Relaxed structures from a DFT study of Ge on Si's site at the C core of the basal 90° Shockley partial in SiC (P63mc)

They can include metastable forms and reference structures, such as a clean host or a free molecule. Learned potentials proposed many of the starting structures, and made any amorphous part.

The defect in the dipole's cell (C448GeSi447), relaxed in r2SCAN:
896
Lattice="19.5304 -20.1947 -1.4829 17.7455 20.1947 1.5496 0 0 12.3107" pbc="T T T"
C 7.008 -2.984 -0.085
Si 5.331 -2.255 -0.105
C 19.104 -17.97 -0.037
Si 20.902 -17.345 -0.037
C 20.984 -15.451 -0.012
C 15.69 -15.424 -0.016
Si 17.463 -14.801 -0.01
Si 22.776 -14.827 -0.005
C 17.5 -12.908 0.012
C 22.815 -12.921 0.022
Si 15.737 -12.276 0.014
Si 21.042 -12.286 0.02
Si 26.388 -12.312 0.046
C 10.429 -10.416 0.024
C 15.736 -10.397 0.033
C 21.052 -10.391 0.04
Si 13.963 -9.779 0.033
Si 19.272 -9.76 0.041
Si 24.619 -9.746 0.049
C 8.648 -7.953 0.006
Si 10.42 -7.358 0.038
C 31.813 -5.315 0.026
Si 6.933 -4.856 -0.033
Si 28.179 -4.574 0.036
C 33.736 -2.811 -0.009
C 28.17 -2.601 0.001
Si 31.968 -2.149 -0.024
C 26.399 -10.394 0.052
C 13.941 -7.9 0.052
C 19.25 -7.863 0.061
C 24.616 -7.829 0.065
C 29.973 -7.823 0.051
Si 15.697 -7.26 0.061
Si 21.022 -7.231 0.067
Si 26.399 -7.176 0.066
C 10.411 -5.509 0.063
C 15.646 -5.377 0.085
C 20.969 -5.339 0.088
C 26.384 -5.255 0.081
Si 12.138 -4.82 0.085
Si 17.393 -4.728 0.091
Si 22.738 -4.693 0.096
C 12.083 -2.934 0.134
C 17.28 -2.836 0.115
C 22.622 -2.799 0.126
Si 15.486 -2.22 0.125
Si 20.794 -2.187 0.12
Si 26.226 -2.075 0.133
C 15.269 -0.334 0.148
C 20.579 -0.304 0.139
Si 18.773 0.323 0.129
Si 10.316 -2.414 0.155
Si 13.448 0.279 0.191
Si 24.048 0.37 0.196
C 25.843 -0.22 0.301
C 9.865 -0.586 0.422
C 8.298 -0.567 1.094
C 29.622 -0.194 1.301
C 4.435 -2.877 1.447
Si 7.884 -2.397 1.441
Si 2.712 -2.214 1.449
C 2.93 -0.318 1.41
Si 4.757 0.292 1.363
Si 31.412 0.386 1.423
C 4.938 2.183 1.429
Si 6.778 2.768 1.438
Si 18.245 -17.333 1.505
C 23.657 -15.471 1.53
C 18.329 -15.441 1.526
Si 14.833 -14.777 1.527
Si 20.111 -14.812 1.531
C 14.857 -12.894 1.549
Si 7.766 -7.352 1.538
C 7.778 -5.497 1.521
C 30.999 -2.758 1.528
Si 34.669 -2.185 1.523
Si 29.209 -2.05 1.499
C 34.88 -0.291 1.486
Si 36.683 0.333 1.498
C 31.587 2.275 1.497
Si 33.361 2.882 1.51
Si 28.167 3.02 1.524
C 6.821 4.677 1.494
C 28.179 4.869 1.54
Si 29.949 5.451 1.538
Si 10.43 10.441 1.543
C 15.8 12.311 1.529
C 21.099 12.282 1.534
Si 17.584 12.932 1.527
Si 22.87 12.885 1.535
Si 12.242 12.976 1.528
C 17.644 14.825 1.505
C 22.907 14.761 1.511
Si 14.099 15.486 1.502
Si 19.434 15.452 1.5
C 19.553 17.349 1.468
Si 17.81 17.996 1.468
C 20.151 -12.913 1.554
C 25.488 -12.944 1.577
Si 13.092 -12.272 1.55
Si 18.383 -12.283 1.555
Si 23.712 -12.294 1.567
C 13.088 -10.406 1.568
C 18.389 -10.394 1.575
C 23.725 -10.388 1.584
Si 11.313 -9.807 1.566
Si 16.614 -9.765 1.576
Si 21.942 -9.754 1.583
Si 27.291 -9.745 1.594
C 11.302 -7.946 1.577
C 16.588 -7.875 1.597
C 21.928 -7.85 1.602
C 27.296 -7.817 1.602
Si 13.054 -7.298 1.593
Si 18.352 -7.243 1.603
Si 23.707 -7.209 1.607
Si 29.079 -7.169 1.589
C 13.019 -5.424 1.621
C 18.296 -5.355 1.626
C 23.665 -5.31 1.628
C 29.093 -5.234 1.576
Si 9.54 -4.919 1.603
Si 14.755 -4.756 1.63
Si 20.054 -4.714 1.632
Si 30.924 -4.658 1.562
Si 25.445 -4.645 1.631
C 10.509 2.162 1.64
C 15.94 2.202 1.65
C 21.25 2.229 1.647
C 26.431 2.39 1.638
Si 12.311 2.789 1.644
Si 17.703 2.838 1.64
Si 22.988 2.876 1.646
C 12.243 4.687 1.603
C 17.616 4.727 1.611
C 22.922 4.76 1.611
Si 8.626 5.294 1.56
Si 14.025 5.339 1.603
Si 19.38 5.365 1.607
Si 24.664 5.431 1.596
C 8.636 7.224 1.555
C 13.994 7.245 1.578
C 19.34 7.258 1.583
C 24.643 7.3 1.578
C 29.955 7.32 1.558
Si 12.205 7.868 1.569
Si 17.559 7.88 1.578
Si 22.869 7.893 1.579
Si 28.18 7.921 1.562
C 12.207 9.781 1.55
C 17.55 9.771 1.557
C 22.856 9.765 1.563
Si 15.776 10.409 1.55
Si 21.088 10.396 1.556
Si 26.397 10.379 1.566
C 9.554 -3.087 1.67
C 14.66 -2.866 1.662
C 19.936 -2.821 1.656
C 25.352 -2.745 1.669
Si 12.88 -2.271 1.682
Si 18.128 -2.202 1.656
Si 23.487 -2.156 1.669
C 17.925 -0.316 1.67
C 23.22 -0.279 1.721
Si 16.114 0.309 1.682
Si 21.42 0.338 1.683
C 12.658 -0.396 1.759
Ge 10.726 0.197 1.915
Si 26.625 0.544 1.883
Si 7.489 0.202 2.751
Si 28.833 0.548 2.805
C 5.617 -0.361 2.874
C 19.103 -17.97 3.041
Si 20.901 -17.345 3.041
Si 6.932 -4.857 3.045
C 7.007 -2.984 2.994
Si 5.33 -2.256 2.974
C 32.238 -0.262 2.976
Si 2.072 0.321 2.957
Si 34.036 0.35 3.02
C 7.687 2.104 2.968
C 2.241 2.213 2.98
C 34.206 2.24 3.046
C 29.009 2.395 3.041
Si 4.056 2.826 2.975
Si 30.768 2.944 3.043
Si 5.93 5.333 3.034
C 14.975 14.842 3.044
C 20.288 14.807 3.044
Si 22.069 15.421 3.041
Si 16.778 15.466 3.039
C 16.895 17.363 3.013
C 20.984 -15.451 3.066
C 15.69 -15.424 3.062
Si 17.463 -14.801 3.068
Si 22.776 -14.827 3.073
C 17.5 -12.908 3.09
C 22.815 -12.921 3.1
Si 15.737 -12.276 3.091
Si 21.042 -12.286 3.098
Si 26.388 -12.312 3.124
C 10.429 -10.416 3.102
C 15.736 -10.397 3.111
C 21.052 -10.391 3.118
C 26.399 -10.394 3.13
Si 13.963 -9.779 3.111
Si 19.272 -9.76 3.119
Si 24.619 -9.746 3.127
C 8.647 -7.953 3.083
C 13.941 -7.9 3.13
C 19.25 -7.863 3.139
C 24.616 -7.829 3.143
C 29.973 -7.823 3.129
Si 10.42 -7.358 3.116
Si 15.697 -7.26 3.139
Si 21.022 -7.231 3.144
Si 26.399 -7.176 3.144
C 10.41 -5.51 3.141
C 31.813 -5.315 3.104
Si 28.179 -4.574 3.114
C 33.736 -2.811 3.068
C 28.17 -2.601 3.078
Si 31.968 -2.149 3.053
Si 9.541 2.712 3.141
C 9.525 4.64 3.121
C 14.937 4.712 3.148
C 25.546 4.831 3.136
C 30.813 4.817 3.071
Si 11.321 5.303 3.133
Si 16.711 5.354 3.145
Si 22.031 5.381 3.145
Si 27.301 5.466 3.09
C 11.311 7.225 3.11
C 16.672 7.253 3.121
C 21.996 7.267 3.122
C 27.295 7.326 3.1
Si 9.53 7.869 3.095
Si 14.886 7.875 3.115
Si 20.22 7.883 3.119
Si 25.52 7.912 3.112
C 9.537 9.792 3.083
C 14.882 9.774 3.093
C 20.207 9.767 3.098
C 25.511 9.772 3.106
Si 13.105 10.419 3.087
Si 18.438 10.404 3.092
Si 23.737 10.384 3.099
C 13.127 12.33 3.069
C 18.457 12.299 3.069
C 23.738 12.258 3.079
Si 14.92 12.946 3.065
Si 20.233 12.918 3.068
C 15.646 -5.377 3.165
C 20.969 -5.339 3.166
C 26.384 -5.255 3.159
Si 12.137 -4.819 3.163
Si 17.393 -4.728 3.17
Si 22.738 -4.693 3.174
C 12.08 -2.932 3.211
C 17.281 -2.836 3.194
C 22.622 -2.799 3.204
Si 10.311 -2.42 3.247
Si 15.486 -2.22 3.204
Si 20.794 -2.187 3.198
Si 26.226 -2.075 3.21
C 15.272 -0.334 3.235
C 20.579 -0.304 3.217
Si 18.773 0.323 3.208
C 13.246 2.172 3.196
C 18.607 2.215 3.184
C 23.868 2.26 3.191
Si 15.021 2.82 3.183
Si 20.358 2.851 3.18
Si 25.571 2.97 3.175
C 20.276 4.737 3.151
Si 13.45 0.279 3.279
Si 24.048 0.37 3.274
C 25.842 -0.22 3.379
C 9.863 -0.609 3.598
C 8.296 -0.568 4.19
C 29.622 -0.194 4.379
Si 4.758 0.292 4.442
C 4.434 -2.877 4.525
Si 7.88 -2.401 4.525
Si 2.711 -2.214 4.527
C 2.93 -0.319 4.487
Si 31.412 0.386 4.501
C 4.938 2.183 4.506
Si 6.778 2.767 4.516
C 19.553 17.349 4.546
Si 17.81 17.996 4.546
C 18.006 19.892 4.519
Si 18.245 -17.333 4.582
C 23.657 -15.471 4.608
C 18.329 -15.441 4.603
Si 14.834 -14.777 4.604
Si 20.111 -14.812 4.608
C 14.857 -12.894 4.626
C 20.151 -12.913 4.632
Si 13.092 -12.272 4.628
Si 18.383 -12.283 4.633
Si 23.712 -12.294 4.645
C 13.088 -10.406 4.645
Si 11.313 -9.807 4.644
Si 7.765 -7.354 4.616
C 7.776 -5.5 4.6
Si 30.924 -4.658 4.64
C 30.999 -2.758 4.606
Si 34.669 -2.185 4.601
Si 29.209 -2.05 4.577
C 34.88 -0.291 4.564
Si 36.683 0.333 4.576
C 31.587 2.275 4.574
Si 33.361 2.882 4.587
Si 28.167 3.02 4.602
C 6.82 4.677 4.572
C 28.179 4.869 4.618
Si 8.625 5.294 4.641
Si 29.949 5.451 4.615
C 8.635 7.225 4.634
C 29.955 7.32 4.636
Si 12.204 7.867 4.647
Si 28.18 7.921 4.64
C 12.207 9.781 4.628
C 17.55 9.771 4.634
C 22.856 9.765 4.64
Si 10.43 10.441 4.621
Si 15.777 10.409 4.628
Si 21.088 10.396 4.633
Si 26.397 10.379 4.643
C 15.8 12.311 4.607
C 21.099 12.282 4.611
Si 17.584 12.932 4.604
Si 22.87 12.885 4.613
Si 12.242 12.976 4.606
C 17.644 14.825 4.582
C 22.906 14.761 4.589
Si 14.099 15.486 4.579
Si 19.434 15.451 4.577
C 25.488 -12.944 4.654
C 18.389 -10.394 4.653
C 23.725 -10.388 4.661
Si 16.614 -9.765 4.654
Si 21.942 -9.754 4.661
Si 27.291 -9.745 4.672
C 11.302 -7.946 4.655
C 16.588 -7.876 4.675
C 21.928 -7.85 4.68
C 27.296 -7.817 4.679
Si 13.053 -7.298 4.67
Si 18.352 -7.243 4.681
Si 23.707 -7.209 4.685
Si 29.08 -7.169 4.667
C 13.018 -5.424 4.698
C 18.296 -5.355 4.704
C 23.665 -5.31 4.706
C 29.093 -5.234 4.654
Si 9.538 -4.926 4.684
Si 14.752 -4.752 4.707
Si 20.054 -4.714 4.71
Si 25.446 -4.645 4.709
C 14.651 -2.859 4.739
C 19.936 -2.821 4.734
C 25.352 -2.745 4.747
Si 18.128 -2.201 4.735
Si 23.487 -2.156 4.747
C 10.51 2.086 4.724
C 15.94 2.203 4.728
C 21.25 2.229 4.724
C 26.431 2.39 4.716
Si 12.305 2.77 4.723
Si 17.703 2.838 4.718
Si 22.988 2.876 4.723
C 12.237 4.674 4.681
C 17.616 4.727 4.689
C 22.922 4.76 4.688
Si 14.021 5.333 4.681
Si 19.38 5.365 4.685
Si 24.664 5.431 4.674
C 13.992 7.241 4.656
C 19.34 7.258 4.661
C 24.643 7.3 4.655
Si 17.559 7.88 4.656
Si 22.869 7.893 4.657
C 9.547 -3.1 4.753
Si 12.867 -2.26 4.759
C 12.58 -0.376 4.838
C 17.927 -0.316 4.75
C 23.22 -0.279 4.799
Si 16.115 0.309 4.763
Si 21.42 0.338 4.761
Si 10.706 0.186 4.987
Si 26.625 0.544 4.961
Si 7.487 0.203 5.828
Si 28.833 0.548 5.883
C 5.616 -0.362 5.954
Si 2.072 0.321 6.035
C 7.684 2.103 6.046
C 19.103 -17.97 6.119
Si 20.901 -17.345 6.119
C 20.984 -15.451 6.143
C 15.69 -15.424 6.139
Si 17.463 -14.801 6.145
Si 6.931 -4.857 6.125
C 7.005 -2.985 6.076
C 33.736 -2.811 6.146
Si 5.329 -2.256 6.053
Si 31.968 -2.149 6.131
C 32.238 -0.262 6.053
Si 34.036 0.349 6.098
C 2.241 2.213 6.058
C 34.206 2.24 6.124
C 29.009 2.395 6.119
Si 4.055 2.826 6.053
Si 30.768 2.944 6.121
C 30.813 4.817 6.149
Si 5.93 5.333 6.111
C 13.127 12.33 6.147
C 18.457 12.299 6.147
Si 14.92 12.945 6.143
Si 20.233 12.917 6.146
C 14.975 14.842 6.122
C 20.288 14.806 6.122
Si 22.069 15.42 6.119
Si 16.778 15.466 6.117
C 16.895 17.363 6.091
Si 22.776 -14.827 6.151
C 17.5 -12.908 6.168
C 22.815 -12.921 6.177
Si 15.737 -12.276 6.169
Si 21.042 -12.286 6.176
Si 26.389 -12.313 6.201
C 10.429 -10.417 6.179
C 15.736 -10.397 6.188
C 21.052 -10.391 6.195
C 26.399 -10.395 6.207
Si 13.963 -9.779 6.188
Si 19.272 -9.76 6.196
Si 24.619 -9.747 6.205
C 8.647 -7.954 6.161
C 13.941 -7.9 6.207
C 19.25 -7.863 6.216
C 24.616 -7.83 6.221
C 29.973 -7.823 6.207
Si 10.42 -7.36 6.194
Si 15.696 -7.259 6.216
Si 21.022 -7.23 6.222
Si 26.399 -7.176 6.222
C 10.412 -5.512 6.219
C 15.644 -5.375 6.241
C 20.969 -5.339 6.244
C 26.384 -5.255 6.236
C 31.813 -5.315 6.182
Si 12.137 -4.819 6.24
Si 17.392 -4.727 6.247
Si 28.179 -4.574 6.191
C 28.17 -2.601 6.156
Si 9.543 2.693 6.216
C 9.527 4.628 6.195
C 14.936 4.711 6.226
C 20.276 4.737 6.229
C 25.546 4.831 6.213
Si 11.32 5.298 6.21
Si 16.71 5.354 6.223
Si 22.031 5.381 6.223
Si 27.301 5.466 6.168
C 11.31 7.222 6.188
C 16.671 7.252 6.198
C 21.996 7.267 6.199
C 27.295 7.326 6.177
Si 9.531 7.869 6.173
Si 14.885 7.874 6.192
Si 20.22 7.883 6.196
Si 25.52 7.911 6.19
C 9.537 9.791 6.161
C 14.882 9.773 6.171
C 20.207 9.767 6.176
C 25.511 9.772 6.184
Si 13.105 10.418 6.164
Si 18.438 10.403 6.17
Si 23.737 10.384 6.176
C 23.737 12.256 6.157
Si 22.738 -4.693 6.251
C 12.081 -2.933 6.288
C 17.278 -2.835 6.271
C 22.622 -2.799 6.282
Si 10.316 -2.41 6.314
Si 15.482 -2.219 6.281
Si 20.794 -2.187 6.276
Si 26.226 -2.075 6.288
C 15.257 -0.333 6.308
C 20.579 -0.303 6.296
Si 18.774 0.323 6.287
C 13.246 2.172 6.276
C 18.607 2.215 6.262
C 23.868 2.26 6.269
Si 15.02 2.819 6.261
Si 20.358 2.851 6.258
Si 25.571 2.97 6.253
Si 13.429 0.279 6.353
Si 24.049 0.37 6.352
C 25.843 -0.22 6.457
C 9.892 -0.575 6.618
C 8.305 -0.56 7.26
C 29.622 -0.194 7.457
Si 4.756 0.292 7.52
C 4.434 -2.877 7.604
Si 7.887 -2.394 7.599
Si 2.711 -2.214 7.605
C 2.929 -0.319 7.565
C 34.88 -0.291 7.642
Si 31.412 0.386 7.578
C 4.937 2.183 7.584
Si 6.777 2.768 7.593
C 6.82 4.677 7.649
C 19.553 17.349 7.623
Si 17.81 17.996 7.624
C 18.006 19.892 7.597
Si 18.245 -17.333 7.66
C 23.657 -15.471 7.685
C 18.329 -15.441 7.681
Si 14.834 -14.777 7.682
Si 20.111 -14.812 7.686
C 14.857 -12.894 7.704
C 20.151 -12.913 7.71
C 25.488 -12.944 7.732
Si 13.092 -12.272 7.706
Si 18.383 -12.283 7.711
Si 23.712 -12.294 7.722
C 13.088 -10.406 7.723
C 18.388 -10.394 7.731
C 23.725 -10.388 7.739
Si 11.313 -9.808 7.721
Si 16.613 -9.765 7.731
Si 21.942 -9.754 7.739
Si 27.291 -9.745 7.75
C 11.302 -7.947 7.733
Si 7.766 -7.353 7.694
Si 13.053 -7.298 7.748
Si 29.08 -7.169 7.745
C 7.778 -5.497 7.677
C 29.093 -5.234 7.732
Si 30.924 -4.658 7.718
C 30.999 -2.758 7.684
Si 34.669 -2.185 7.679
Si 29.209 -2.05 7.655
Si 36.683 0.333 7.653
C 31.587 2.275 7.652
Si 33.361 2.882 7.665
Si 28.167 3.021 7.68
C 28.179 4.869 7.695
Si 8.626 5.289 7.716
Si 29.949 5.451 7.693
C 8.636 7.221 7.71
C 13.992 7.241 7.734
C 19.34 7.258 7.739
C 24.643 7.3 7.733
C 29.955 7.32 7.714
Si 12.204 7.866 7.724
Si 17.559 7.88 7.734
Si 22.869 7.893 7.735
Si 28.18 7.92 7.718
C 12.207 9.78 7.705
C 17.55 9.771 7.712
C 22.856 9.765 7.718
Si 10.43 10.441 7.699
Si 15.776 10.408 7.706
Si 21.088 10.396 7.711
Si 26.397 10.378 7.721
C 15.8 12.31 7.685
C 21.098 12.282 7.689
Si 17.584 12.932 7.682
Si 22.87 12.885 7.69
Si 12.242 12.976 7.683
C 17.643 14.824 7.66
C 22.906 14.761 7.667
Si 14.099 15.486 7.657
Si 19.434 15.451 7.655
C 16.588 -7.875 7.752
C 21.928 -7.85 7.758
C 27.296 -7.817 7.757
Si 18.352 -7.243 7.758
Si 23.707 -7.209 7.763
C 13.018 -5.424 7.775
C 18.295 -5.355 7.781
C 23.666 -5.31 7.783
Si 9.541 -4.92 7.758
Si 14.752 -4.752 7.785
Si 20.054 -4.714 7.787
Si 25.446 -4.645 7.786
C 9.555 -3.09 7.824
C 14.651 -2.859 7.817
C 19.935 -2.821 7.812
C 25.352 -2.745 7.824
Si 12.866 -2.26 7.837
Si 18.126 -2.201 7.812
Si 23.488 -2.156 7.825
C 17.922 -0.316 7.826
Si 16.108 0.309 7.838
Si 21.421 0.338 7.838
C 10.51 2.086 7.803
C 15.939 2.202 7.805
C 21.25 2.229 7.802
C 26.431 2.39 7.794
Si 12.304 2.77 7.802
Si 17.702 2.837 7.796
Si 22.988 2.877 7.801
C 12.237 4.673 7.759
C 17.615 4.726 7.767
C 22.922 4.76 7.766
Si 14.021 5.332 7.758
Si 19.38 5.365 7.763
Si 24.664 5.43 7.751
C 12.578 -0.377 7.919
C 23.221 -0.279 7.877
Si 26.625 0.544 8.039
Si 10.705 0.185 8.052
Si 7.489 0.205 8.903
C 5.617 -0.361 9.03
Si 28.833 0.548 8.96
C 7.008 -2.982 9.15
Si 5.33 -2.255 9.129
C 32.238 -0.262 9.131
Si 2.071 0.321 9.112
C 7.684 2.105 9.123
C 2.24 2.213 9.136
Si 4.055 2.826 9.13
C 19.103 -17.97 9.196
Si 20.901 -17.345 9.196
C 20.984 -15.451 9.221
C 15.69 -15.424 9.217
Si 17.463 -14.801 9.223
Si 22.776 -14.827 9.228
C 17.5 -12.908 9.245
Si 15.737 -12.276 9.247
C 8.648 -7.954 9.239
Si 6.933 -4.855 9.201
C 33.736 -2.811 9.224
C 28.17 -2.601 9.234
Si 31.968 -2.149 9.209
Si 34.036 0.349 9.175
C 34.206 2.24 9.202
C 29.009 2.395 9.197
Si 30.768 2.944 9.199
C 30.813 4.817 9.226
Si 5.93 5.334 9.189
Si 27.301 5.466 9.246
Si 9.531 7.869 9.249
C 9.537 9.791 9.238
C 14.882 9.773 9.248
Si 13.105 10.418 9.242
Si 18.438 10.404 9.247
C 13.127 12.33 9.224
C 18.457 12.299 9.225
C 23.738 12.257 9.235
Si 14.92 12.945 9.22
Si 20.233 12.918 9.223
C 14.975 14.842 9.199
C 20.288 14.806 9.199
Si 22.068 15.421 9.196
Si 16.778 15.466 9.195
C 16.895 17.363 9.168
C 22.815 -12.921 9.255
Si 21.042 -12.286 9.253
Si 26.388 -12.312 9.278
C 10.429 -10.417 9.257
C 15.736 -10.397 9.266
C 21.052 -10.391 9.273
C 26.399 -10.394 9.285
Si 13.963 -9.779 9.266
Si 19.272 -9.76 9.274
Si 24.619 -9.746 9.282
C 13.941 -7.9 9.285
C 19.25 -7.863 9.294
C 24.616 -7.83 9.298
C 29.973 -7.823 9.284
Si 10.42 -7.359 9.271
Si 15.696 -7.259 9.294
Si 21.022 -7.23 9.3
Si 26.399 -7.176 9.299
C 10.412 -5.51 9.295
C 15.644 -5.375 9.319
C 20.969 -5.339 9.321
C 26.384 -5.255 9.314
C 31.813 -5.315 9.259
Si 12.138 -4.819 9.318
Si 17.392 -4.727 9.325
Si 22.738 -4.693 9.329
Si 28.179 -4.574 9.269
C 17.277 -2.835 9.349
C 18.607 2.215 9.339
C 23.868 2.26 9.346
Si 9.543 2.694 9.293
Si 15.02 2.819 9.339
Si 20.358 2.851 9.335
Si 25.571 2.97 9.331
C 9.527 4.629 9.273
C 14.936 4.711 9.304
C 20.276 4.737 9.306
C 25.546 4.831 9.291
Si 11.32 5.298 9.288
Si 16.71 5.354 9.3
Si 22.031 5.381 9.301
C 11.31 7.222 9.265
C 16.671 7.252 9.276
C 21.996 7.267 9.277
C 27.295 7.326 9.255
Si 14.885 7.874 9.269
Si 20.22 7.883 9.274
Si 25.52 7.911 9.268
C 20.207 9.767 9.254
C 25.511 9.772 9.261
Si 23.737 10.384 9.254
C 12.083 -2.934 9.366
C 22.621 -2.799 9.359
Si 10.318 -2.409 9.39
Si 15.481 -2.219 9.359
Si 20.794 -2.187 9.353
Si 26.226 -2.075 9.366
C 15.256 -0.333 9.386
C 20.579 -0.304 9.372
Si 13.427 0.279 9.432
Si 18.773 0.323 9.362
Si 24.049 0.37 9.429
C 13.246 2.172 9.354
C 25.843 -0.22 9.535
C 9.894 -0.575 9.684
C 8.304 -0.561 10.333
C 29.622 -0.194 10.534
C 2.929 -0.318 10.642
Si 4.756 0.293 10.596
Si 18.245 -17.333 10.738
C 4.434 -2.877 10.68
Si 7.888 -2.394 10.675
Si 2.711 -2.214 10.682
Si 29.209 -2.05 10.732
C 34.88 -0.291 10.72
Si 36.683 0.333 10.731
Si 31.412 0.387 10.656
C 4.937 2.184 10.661
C 31.587 2.275 10.73
Si 6.777 2.769 10.67
Si 33.361 2.882 10.743
C 6.82 4.678 10.726
C 17.643 14.824 10.738
C 22.907 14.762 10.744
Si 14.099 15.486 10.735
Si 19.434 15.451 10.733
C 19.553 17.349 10.701
Si 17.81 17.996 10.701
C 18.005 19.892 10.674
C 23.657 -15.471 10.763
C 18.329 -15.441 10.759
Si 14.834 -14.777 10.76
Si 20.111 -14.812 10.764
C 14.857 -12.894 10.782
C 20.151 -12.913 10.787
C 25.488 -12.944 10.81
Si 13.092 -12.272 10.784
Si 18.383 -12.283 10.788
Si 23.712 -12.294 10.8
C 13.088 -10.406 10.801
C 18.389 -10.394 10.808
C 23.725 -10.388 10.817
Si 11.313 -9.807 10.799
Si 16.614 -9.765 10.809
Si 21.942 -9.754 10.816
Si 27.291 -9.745 10.827
C 11.302 -7.946 10.811
C 16.588 -7.876 10.829
C 21.928 -7.85 10.835
C 27.296 -7.817 10.835
Si 7.766 -7.353 10.771
Si 13.054 -7.298 10.826
Si 18.352 -7.243 10.836
Si 23.707 -7.209 10.84
Si 29.079 -7.169 10.822
C 7.778 -5.498 10.754
C 29.093 -5.234 10.809
Si 9.541 -4.921 10.834
Si 30.924 -4.658 10.795
C 30.999 -2.758 10.761
Si 34.669 -2.185 10.756
Si 28.167 3.021 10.758
C 12.237 4.674 10.837
C 17.616 4.727 10.844
C 22.922 4.76 10.844
C 28.179 4.869 10.773
Si 8.625 5.294 10.791
Si 14.021 5.333 10.836
Si 19.38 5.365 10.84
Si 24.664 5.431 10.829
Si 29.949 5.451 10.771
C 8.635 7.224 10.786
C 13.992 7.241 10.812
C 19.34 7.258 10.816
C 24.643 7.3 10.811
C 29.955 7.32 10.791
Si 12.205 7.867 10.802
Si 17.559 7.88 10.811
Si 22.869 7.893 10.812
Si 28.18 7.92 10.795
C 12.207 9.781 10.783
C 17.55 9.771 10.79
C 22.856 9.765 10.796
Si 10.43 10.441 10.776
Si 15.776 10.409 10.783
Si 21.088 10.396 10.789
Si 26.397 10.379 10.799
C 15.8 12.311 10.762
C 21.099 12.282 10.767
Si 17.584 12.932 10.76
Si 22.871 12.885 10.768
Si 12.242 12.976 10.761
C 13.019 -5.425 10.853
C 18.295 -5.355 10.859
C 23.665 -5.31 10.861
Si 14.752 -4.752 10.863
Si 20.054 -4.714 10.865
Si 25.446 -4.645 10.864
C 9.555 -3.093 10.898
C 14.652 -2.859 10.896
C 19.936 -2.821 10.889
C 25.352 -2.745 10.902
Si 12.867 -2.26 10.916
Si 18.128 -2.202 10.889
Si 23.487 -2.156 10.902
C 17.926 -0.316 10.901
Si 16.114 0.309 10.913
Si 21.42 0.338 10.915
C 10.509 2.088 10.88
C 15.94 2.202 10.882
C 21.25 2.229 10.88
C 26.431 2.39 10.871
Si 12.304 2.771 10.88
Si 17.703 2.838 10.873
Si 22.988 2.876 10.879
C 12.576 -0.376 10.999
C 23.22 -0.279 10.954
Si 10.697 0.187 11.123
Si 26.625 0.544 11.116
Si 7.486 0.206 11.978
Si 28.833 0.548 12.038
C 5.615 -0.36 12.106
C 32.238 -0.262 12.209
Si 2.072 0.321 12.19
C 7.685 2.107 12.199
C 2.241 2.213 12.213
Si 4.056 2.826 12.208
C 16.894 17.363 12.246
Si 34.036 0.349 12.253
C 34.206 2.24 12.279
C 29.009 2.395 12.274
Si 30.768 2.944 12.276
C 9.526 4.639 12.347
C 30.813 4.817 12.304
Si 5.93 5.334 12.267
Si 27.301 5.466 12.323
C 11.311 7.226 12.343
C 27.295 7.326 12.333
Si 9.53 7.869 12.327
Si 14.886 7.875 12.347
Si 25.52 7.912 12.345
C 9.537 9.792 12.316
C 14.882 9.774 12.325
C 20.207 9.767 12.331
C 25.511 9.772 12.339
Si 13.105 10.419 12.319
Si 18.438 10.404 12.325
Si 23.737 10.384 12.332
C 13.126 12.33 12.302
C 18.457 12.299 12.302
C 23.738 12.257 12.312
Si 14.92 12.946 12.298
Si 20.233 12.918 12.301
C 14.975 14.842 12.277
C 20.288 14.807 12.277
Si 22.069 15.421 12.274
Si 16.778 15.466 12.272
C 13.247 2.173 12.431
C 18.607 2.215 12.416
C 23.868 2.26 12.424
Si 9.541 2.71 12.364
Si 15.022 2.82 12.416
Si 20.358 2.851 12.413
Si 25.571 2.97 12.408
C 14.937 4.712 12.381
C 20.276 4.737 12.384
C 25.546 4.831 12.369
Si 11.322 5.304 12.364
Si 16.711 5.354 12.377
Si 22.031 5.381 12.378
C 16.672 7.253 12.353
C 21.996 7.267 12.355
Si 20.22 7.883 12.352
C 18.006 19.892 13.752
